Calculated properties

- WIrCo2, (010) film, about 9 Å thick ({10-10} on the underlying hexagonal axes), with Ru for the outermost Ir: r2SCAN meta-GGA density of states within about 0.2 eV of the Fermi level 0.695 states/eV per atom, spin polarisation near the Fermi level -12.37 %, largest spin moment on one atom 1.113 μB
- NbWAl6 (space group C2/m, No. 12), (010) face, 3.9 Å thick film: r2SCAN meta-GGA density of states within about 0.2 eV of the Fermi level 0.754 states/eV per atom